DFT results

Task: estimate the DFT-r2SCAN result for ruthenium substituting for scandium at the Σ3 (112)[1-10] symmetric tilt grain boundary in L1_2 Al3Sc (solute on the Sc site 3.5 Å away from the interface plane, boundary area of 1.64 nm² per solute atom) (remark: not checked against measurements).
Answer: segregation energy from a substitutional site in bulk Al3Sc (negative if bound) -0.43 eV